DFT results

## Au5Pd5Sc2 (space group #12), neutral Au vacancy defect (next to 2 Au, 8 Pd and 2 Sc), calculated in a cell of 36 atoms
TM results
density of states within about 0.4 eV of the Fermi level: 0.343 states/eV per atom

## IrYO4 (space group #14), (001) facet, film 10.8 angstroms in thickness
SevenNet-0 (machine-learned potential) results
surface energy: 0.93 J/m²

## Zn3Pt (space group #139), (100) facet, film 3.7 angstroms in thickness
DFT (r2SCAN) results
remark: doubtful
density of states within about 0.2 eV of the Fermi level: 0.326 states/eV per atom

## Pd2Pt5Mg (space group #12), Ag-on-Pd substitution, 1/8 substitution
hybrid DFT (HSE06) results
density of states within about 0.4 eV of the Fermi level: 0.633 states/eV per atom

## In3Pt2RhMg3 (space group #189), (10-10) facet, film 20.0 angstroms in thickness
PET-OMat-S (machine-learned potential) results
surface energy: 0.98 J/m²

## CrHfP (space group #62)
DFT (LDA) results
magnetic moment: 0.25 μB per atom

## calcium molybdate (space group #15), Ge-on-Mo substitution, 1/4 substitution
DFT-PBEsol results
substitution energy: 6.12 eV

## Ga2Cu4ZrSc (space group #187)
DFT (r2SCAN) results
formation energy: -0.39 eV per atom

## Ba4N2HI (space group #166), S-on-I substitution, 1/4 substitution
DFT-PBEsol results
calculated widest gap near the Fermi level: 0.910 eV
calculated gap between filled and empty levels: 0.000 eV

## ordered K0.25Li1.75O (space group #215)
MACE-MPA-0 (machine-learned potential) results
volume: 10.2 Å³ per atom

## barium metatantalate (space group #162), (11-20) facet, film 10.7 angstroms in thickness
PET-MAD-S 1.6+D3(BJ) (machine-learned potential) results
surface energy: 1.09 J/m²

## NbTaC (space group #26)
hybrid DFT (HSE06) results
calculated band gap: 0.00 eV

## TiHf2Se2Te4, neutral Hf vacancy defect in a sheet, calculated in a cell of 27 atoms
r2SCAN+SOC results
remark: doubtful: the average over energy may be far from the value at the Fermi level itself, and can even change the other way
density of states within about 0.4 eV of the Fermi level: 0.258 states/eV per atom

## Nb2Hf2SeS3Te4 (space group #1)
MACE-MPA-0 (machine-learned potential) results
remark: doubtful: it includes the strain energy of another functional's geometry
energy of mixing from HfNbSe2Te2 and HfNbS2Te2 in the Cm structure: 2.257 meV/atom

## Cd2MgSTe2 (space group #156), (11-20) facet, film 8.8 angstroms in thickness
hybrid DFT (HSE06) results
mean distance to the nearest neighbour: 2.628 Å
distance between the film's outermost nuclei: 7.529 Å
shortest distance between two atoms: 2.472 Å

## Fe4RuCo4Ni (space group Pm)
DFT-PBEsol results
density: 9.199 g/cm³
mean distance to the nearest neighbour: 2.415 Å
lattice constant a: 6.229 Å
lattice constant b: 2.688 Å
lattice constant c: 6.711 Å
β of the conventional cell: 96.14 °

## Rh2CrSb (space group #139), Mn-on-Cr substitution, 1/8 substitution
PBEsol+DMFT results
largest lasting moment of a d shell in the paramagnet: 3.849 μB
largest instantaneous moment of a d shell: 3.993 μB

## AlIn5Sb6 (space group #156), neutral Li interstitial, calculated in a cell of 36 atoms
N12 results
remark: doubtful
net spin moment of the cell: 0.102 μB
largest spin moment on one atom: 0.004 μB

## BeGePAs (space group #24), neutral P vacancy defect, calculated in a cell of 64 atoms
DFT (r2SCAN) results
mean outward shift of the defect site's first shell of neighbours: 0.068 Å
largest shift of a host atom: 0.403 Å

## GeSH2 (space group #8), neutral H vacancy defect (site 1 of 2), calculated in a cell of 36 atoms
DFT (LDA) results
net spin moment of the cell: 1 μB
largest spin moment on one atom: 0.589 μB

## indium(III) telluride (space group #1), Sn-on-In substitution (4-fold site), 1/14 substitution
rMS-RPBEl results
remark: doubtful: it includes the strain energy of another functional's geometry
substitution energy: 0.57 eV

## Zr4C2SbAs (space group #187), neutral antisite Zr on the As sublattice, 32-atom cell, chemical potentials of the pure elements
MS0 results
remark: doubtful: it includes the strain energy of another functional's geometry
formation energy: 4.24 eV

## KFeF3 (space group Pm-3m), Ba substituting for K, 1 in 8
r2SCAN+rVV10 results
remark: doubtful: the cells may be in different spin or electronic states, so their differences needn't come from the stated change
substitution energy: -2.42 eV

## CsKRhF6 (space group P3m1)
SevenNet-0 (machine-learned potential) results
remark: doubtful: it relaxed to a cell whose proportions differ from the given one's by over 8%
volume: 19.0 Å³ per atom

## Al3CuRu2 (space group #129), (100) facet, film 6.3 angstroms in thickness
hybrid DFT (HSE06) results
calculated band gap: 0.00 eV

## HfMnPd14 (space group P4/mmm), neutral Pd vacancy (site 1 of 5), 32-atom cell, from the pure elements
DFT-PBEsol results
formation energy: 1.67 eV

## MnCoGa (space group I4mm), (110) surface, 10.4 Å film
HSEsol results
remark: doubtful: the run may have ended in a false, metastable or unconverged electronic or spin state
work function: 4.79 eV

## In3Te (space group #166), neutral C interstitial, calculated in a cell of 28 atoms
hybrid DFT (HSE06) results
density of states within about 0.4 eV of the Fermi level: 0.327 states/eV per atom

## Y6Si2PTe3 (space group #12), neutral Te vacancy defect (site 2 of 2), calculated in a cell of 36 atoms
DFT-PBEsol results
density of states within about 0.4 eV of the Fermi level: 0.329 states/eV per atom

## Pb2NaLiBrCl5 (space group #1)
DFT-PBEsol results
electron effective mass: 1.03 electron masses

## TiTa2C2 (space group C2/c), (110) surface, 17.7 Å film
hybrid DFT (HSE06) results
calculated band gap: 0.00 eV

## Ni3Pt5Fe2 (space group #123), Cu-on-Ni substitution (site 1 of 2), Cu doping level: 16.7%
r2SCAN+rVV10 results
density of states within about 0.4 eV of the Fermi level: 0.854 states/eV per atom
spin polarisation near the Fermi level: -57.85 %
net spin moment of the cell: 20.81 μB
largest spin moment on one atom: 3.296 μB